Simulation summary

r²SCAN ΔSCF on r²SCAN+rVV10 geometries predicts that a surface Zr atom (bonded to 6 O, and to O of the adsorbate; 1.3 Å below the adsorbate-free surface's top heavy atom) beside reacted H2O2 (split into HO2 (on Zr) and H (on O)) on OH-terminated m-ZrO2(-111) (4.5 bridging OH nm⁻²) (coverage 0.75 × 10¹⁴ cm⁻²) (remark: its lab check passed, but had no case like this; its calibration, in a metal, may not carry over; other products may be lower; less sure for a transition metal in a compound) has an EB(Zr 3d5/2) (adsorbate-free surface E_vac = 0, calibrated to one experimental line) of 186.55 eV.